When an O atom (bonded to 4 Zn; 3.64 Å from the defect) at interstitial H (charge -1; as H on metal; nearest metals Zn at 1.8 Å, In at 1.8 Å, In at 2.6 Å, In at 3.2 Å and Ga at 3.3 Å) in amorphous-phase InGaZnO4 is calculated with DFT (r2SCAN) (remark: such values missed their lab check; a learned potential made the glass; usually not the lowest form at this charge; includes a lasting rearrangement of the glass), the NQCC C_Q for ¹⁷O is 3.04 MHz and the asymmetry parameter of the nuclear quadrupole interaction is 0.39. When Mo(CH3)F4* on Mo(110) is calculated with rev-vdW-DF2 (remark: some starts fell apart, so it may be short-lived), the q_ads (Bader) is -1.42 e, the ΔΦ (after minus before adsorption) at one adsorbate per 1.12 nm² is 0.78 eV and the upper end of the adsorbate's harmonic vibrational spectrum is 3006 cm⁻¹. We ran DFT (r2SCAN) on substitutional C next to substitutional Sb (C(Si)–Sb(Si)) in Si (charge -1, Cs but nearly C3v symmetry, local vibrational mode: the 2nd highest of 2) and found that its Δω_harm (¹²C→¹³C at defect C) is -23.5 cm⁻¹ and its harmonic frequency shift on substituting ³⁰Si for ²⁸Si at a neighboring site 1.89 Å from the defect C atom is -2.8 cm⁻¹. We ran r²SCAN+rVV10 on a single Rh adatom on clean ZrN(100) (remark: the program warned about an electronic state) and found that its nearest-neighbor Zr distance at the saddle point of the minimum-barrier hop is 2.49 Å, its height h at the TS of the most favorable hop, above the top atom of the clean surface is 1.92 Å, its q_Bader at the saddle point of the easiest hop is -0.76 e and its absolute value of the Hirshfeld-projected spin moment on the adatom, easiest-hop TS is 0.56 μ_B. We ran DFT (r2SCAN) on amorphous indium gallium zinc oxide (In:Ga:Zn = 1:3:2 in atomic ratio) with interstitial fluorine (q = -1, Ga–F–Zn bridging fluoride, 1.87 Å to Ga and 2.27 Å to Zn) (remark: a learned potential made the glass) and found that its maximum harmonic wavenumber ν̃_max of the defect atoms, host held fixed is 442 cm⁻¹ and its Bader partial charge on that fluorine is -0.79 e. When random vacancies on the Mo sublattice of Mo3Si (space group Pm-3n) (concentration 4% on the molybdenum sublattice, 3.1 per 100 sites overall, frozen ions, orientationally averaged) is calculated with PBEsol + Kubo-Greenwood (remark: not checked against measurements), the ρ_0 is 64.3 uOhm cm and the residual resistivity per unit defect concentration is 21 μΩ cm per % of sites. We ran RPBE//rev-vdW-DF2 on the reaction C2H2* → 2 CH* on Al-terminated θ-CuAl2(001) (remark: the surface itself rearranges) and found that its forward barrier E_a,fwd, referenced to the adsorbed reactant is 1.34 eV and its saddle-point energy with respect to the gaseous reactant is -0.40 eV. When a Pb-on-Al substitution (Pb(Al)) in sapphire (Al2O3) (direction-averaged, q = +1, n_def = 1e20 cm⁻³, carrier-phonon scattering not included) is calculated with PBEsol (partly with r²SCAN force constants) + T-matrix and Boltzmann transport (remark: the same calculation in r2SCAN missed its lab check on dopants that give free carriers; may not be converged in the phonon mesh), the phonon thermal conductivity at 300 K with the defect's mass mismatch but unchanged force constants is 25.6 W m⁻¹ K⁻¹. We ran r²SCAN with HSE06 band edges on an I-on-Ge substitution (I(Ge)) in zinc-blende GeSi (remark: such peaks were too low in GaN) and found that its E_em (radiative e⁻ capture, initial charge +2) is 0.70 eV. We ran r²SCAN+rVV10//rev-vdW-DF2 on the surface reaction CH2CHCH* → CHCHCH* + H* on the Ni-terminated δ-Ni2Si(100) surface (axes b < a < c) (remark: the same calculation in rev-vdW-DF2 missed its lab check) and found that its forward barrier E_a,fwd, referenced to the adsorbed reactant is 0.56 eV. We ran r²SCAN+rVV10 on a surface O atom (bonded to 3 Ru, and to Al of the adsorbate; 0.1 Å above the adsorbate-free surface's top heavy atom) beside intact adsorbed Al(NMe2)3 on Ru(0001) with one hcp-bound O atom per four top-layer Ru atoms (2×2 periodicity) (surface concentration Γ = 0.99 nm⁻²) and found that its length of the O–Ru bond is 2.08 Å and its d(O–Al_ads) is 1.81 Å. When the elementary step SiCl2I2* + * → SiCl2I* + I* on TaSi2(10-12) with Si termination is calculated with harmonic transition-state theory on rev-vdW-DF2 (remark: this method missed its lab check on barriers), the log10 of the forward rate constant in s⁻¹ at 200 °C is 11.3, the log10 of the forward rate constant in s⁻¹ at 300 °C is 11.5, the log10 of the forward rate constant in s⁻¹ at 400 °C is 11.7 and the log10 of the reaction probability per incident gas molecule at 300 °C is -0.9. When a Sc-on-Al substitution (Sc(Al)) in AlN (neutral, defect concentration 1 × 10²⁰ cm⁻³) is calculated with HSE06 (partly with r²SCAN force constants) + T-matrix and Boltzmann transport (remark: the same calculation in r2SCAN missed its lab check), the lattice thermal conductivity perpendicular to the c axis at 300 K is 205 W m⁻¹ K⁻¹ and the lattice thermal conductivity along the c axis at 300 K is 191 W m⁻¹ K⁻¹. We ran DFT (r2SCAN) on a C vacancy near the interface of SiO2 on 4H-SiC(11-20) (0.8 Å into the 4H-SiC from interface 2, at a site bonded to 1 O + 3 Si, Fermi level at the VBM of 4H-SiC, against graphite) (remark: one site in one model; not checked against measurements) and found that its formation energy of the -1 charge state is 3.31 eV and its formation energy of the -2 charge state is 6.55 eV. We ran rev-vdW-DF2 on free-standing 1T-HfS2 monolayer with Mn at the Hf site (remark: a lower bound, as the guest's own compounds aren't counted; not checked against measurements) and found that its E_f(q = 0), Hf-rich, μ_Mn = μ(α-Mn) is 3.65 eV and its E_f(q = 0), S-rich, μ_Mn = μ(α-Mn) is -1.07 eV. When the reaction MoCl5 → MoCl4* + Cl* at a full inhibitor layer of butanethiol (bound by BuSH → C4H9* + S* + ½ H2; 2.7 per nm²) on bare W(110) (1.48 nm² cell) is calculated with r²SCAN+rVV10 (remark: not checked against measurements; the inhibitors move aside, over an unknown barrier), the transition-state level, with the zero of energy at the separated reactants is -4.16 eV, the activation barrier from the adsorbed state is 0.38 eV, the shift of the transition-state energy by the inhibitor, inhibited less uninhibited surface, each at its best site is 2.60 eV and the reaction energy before product desorption, relative to the separated reactants is -4.58 eV. When the gas-phase reaction SeH(CF3) → Se + CHF3 is calculated with transition-state theory on r²SCAN-D4//ωB97M-V (remark: not checked against measurements; the products need a change of spin), the log10 of the HPL rate constant k∞ in s⁻¹ at 200 °C is -15.5, the log10 of the HPL rate constant k∞ in s⁻¹ at 300 °C is -10.6 and the log10 of the HPL rate constant k∞ in s⁻¹ at 400 °C is -7.1. We ran DFT (r2SCAN) on interstitial Ir (Ir(i)) in 4H-SiC (N↑ − N↓ equivalent to 1 μB at q = 0 and 0 μB at q = -1) (remark: such barriers missed their lab check, and real ones can be far lower) and found that its classical e⁻ capture barrier (CCD curve crossing, q_initial = 0) is 0.20 eV, its Marcus barrier for electron capture in charge state 0 is 0.15 eV and its E_b (Marcus), hole capture, q = -1 is 0.69 eV. We ran r²SCAN+rVV10//rev-vdW-DF2 on the surface reaction PtF6(ads) + SiI3(ads) → PtF5(ads) + SiFI3(ads) on Si-terminated PtSi(011) (lattice parameters b < a < c) (remark: the same calculation in rev-vdW-DF2 missed its lab check; a pose with a barely broken bond is lower; no saddle, as the path falls straight to the products; further bonds break past the saddle; the top lies below the separated reactants or products) and found that its barrier along the proposed path, relative to the separately adsorbed reactants is -0.27 eV. We ran optB88-vdW//r²SCAN+rVV10 on MoOCl4 adsorbed on a full inhibitor layer of butanal (bound by butanal → C4H7O* + ½ H2; 5.6 per nm²), less one molecule per cell, on clean (100) surface of TiN (1.78 nm² supercell) (remark: not checked against measurements; its electronic state is in doubt; the adsorbed precursor is ionized, so this holds only at about one per cell) and found that its energy of molecular adsorption, with negative values meaning bound is -1.67 eV. When a Zn atom (bonded to 4 O at 1.95 to 2.13 Å) in amorphous ternary oxide containing indium and zinc in a mole ratio of 5 to 1 (defect-free, melt-quenched sample 1) is calculated with LAK on r²SCAN geometries (remark: such values missed their lab check; a learned potential made the glass), the nuclear quadrupole coupling constant C_Q of ⁶⁷Zn is 20.4 MHz. We ran ωB97X-D3(BJ) on the gas-phase ligand exchange Ir(CH2CHCHCH2)Cp + AlH3 → IrH(CH2CHCHCH2) + AlH2Cp and found that its ΔS_TS (298 K, 1 bar, singlet, step 1 of 2, vs. separated reactants) is -150.1 J/(mol K) and its zero-point correction to the barrier measured from the separated reactants for step 1 of 2 on the singlet pathway is 6.0 kJ/mol. We ran rev-vdW-DF2//r²SCAN+rVV10 on the reaction C2H5* → H* + C2H4(g) (β-hydride elimination; the group's β H atom goes to a surface Ga atom that is bonded to its site) at the two atoms of one dimer (As-C2H5 and bare As) on otherwise clean GaAs(001)-β2(2×4) surface (outermost-layer dimer, 2.55 nm² slab cell) (remark: not checked against measurements; the saddle covers only part of the step) and found that its E_act is 1.69 eV and its barrier for the back reaction out of an intermediate is 0.36 eV. We ran PBE0-D3(BJ)/SMD//B3LYP-D4 with 12 explicit outer waters on the aqueous-phase reaction C3H6O3 = C3H5O3⁻ + H⁺ (ligand, in any protonation state: L-lactate) (remark: the method's mean absolute error on like measurements is 1.6 log units) and found that its pK_a at 25 °C is 1.1. We ran DFT (LDA) on YScO3 crystallized in a perovskite lattice (Pnma cell relaxed at zero pressure then held fixed, pseudocubic frame with a ≤ b ≤ c, single-domain state at 0 K) and found that its smallest principal value of the zero-frequency dielectric tensor is 21.0, its intermediate principal value of the static permittivity tensor is 24.2 and its largest eigenvalue of the static dielectric tensor is 30.8. We ran r²SCAN + defect scattering theory on a C-on-Si substitution (C(Si)) in VSi2 (space group P6_222) (remark: not checked against measurements; only the initial slope, as a whole at.% may add far less) and found that its direction-averaged residual resistivity per atomic percent in the dilute limit is 15.9 μΩ cm per at.%, its specific residual resistivity along the a axis (dilute limit) is 20.0 μΩ cm per at.% and its dilute-limit defect resistivity per at.% for current along c is 7.61 μΩ cm per at.%. We ran HSE06//r²SCAN+rVV10 on Ge(111) with every top Ge atom bearing a single H (1.25 nm² surface cell) and found that its E_VBM − E_vac of the slab is -4.70 eV and its lowest empty electronic level of the slab, measured from vacuum is -3.52 eV. When the reaction OMe* + H* → MeOH (ligand's removal by adsorbed hydrogen; following MeOH → OMe* + H*) on unpassivated Rh(111) surface (0.99 nm² surface cell) is calculated with transition-state theory on RPBE//r²SCAN+rVV10 (remark: not checked against measurements; its electronic state is in doubt; r2SCAN+rVV10's magnetism here may be an artefact), the log₁₀ of the first-order rate constant for barrier crossing at 100 °C, in s⁻¹ is 2.9, the log₁₀ of the first-order rate constant for barrier crossing at 200 °C, in s⁻¹ is 5.2, the log₁₀ of the first-order rate constant for barrier crossing at 300 °C, in s⁻¹ is 6.6 and the log₁₀ of the first-order rate constant for barrier crossing at 400 °C, in s⁻¹ is 7.6. When the initial uptake of MoCl5 after the inhibitor acetylacetone (enol) (100 Pa; a layer with a one-molecule gap in each cell wherever it stays) on bare TiSi2(001) (C54 phase) vs OH-terminated amorphous SiO2 (4.1 groups/nm²) (10 Pa precursor partial pressure) is calculated with transition-state theory on optB88-vdW//r²SCAN+rVV10 (no better than guessing on published processes) (remark: r2SCAN+rVV10 missed its lab check on sticking probabilities; first steps on ideal surfaces, not a film's selectivity; one patch of a glass that a learned potential made; the slab has a lower form; this approach missed its lab check on selectivity; uptake on SiO2 may be too low; uptake on TiSi2(001) may be too high), the log₁₀ of the uptake selectivity ratio, TiSi2(001) over SiO2, at 250 °C is 0.0, the log₁₀ of the uptake selectivity ratio, TiSi2(001) over SiO2, at 400 °C is 0.4 and the log₁₀ of the uptake selectivity ratio, TiSi2(001) over SiO2, at 550 °C is 1.0. We ran RPBE + dilute-defect thermodynamics with r²SCAN vibrations on a Si-on-Sc antisite (Si(Sc)) in ScSi (space group Cmcm) (remark: not checked against measurements) and found that its log10 of the equilibrium defect site fraction (per lattice site) at 400 °C, on-stoichiometry is -17.8, its log10 of the equilibrium defect site fraction (per lattice site) at 400 °C, 0.2 at.% Sc excess is -40.7 and its log10 of the equilibrium defect site fraction (per lattice site) at 400 °C, 0.2 at.% Si excess is -2.7. When a Na-on-Ga substitution (Na(Ga)) in GaN (N↑ − N↓ equivalent to 1 μB at q = -1 and 0 μB at q = -2) is calculated with DFT (r2SCAN), the mass-weighted displacement ΔQ between charge states -1 and -2 is 1.17 amu^½ Å and the maximum displacement of any atom between the q = -1 and q = -2 geometries is 0.07 Å. When the gas-phase dissociative electron attachment e⁻ + Ru(CO)(CNMe) → Ru(CO) + CNMe⁻ (as loosely held pieces) (CNMe: methyl isocyanide) is calculated with PBE0-D3(BJ)//ωB97X-D3(BJ) (remark: not checked against measurements; a ground state's spin is unsure), the reaction threshold energy from thermochemistry at 0 K is 2.16 eV.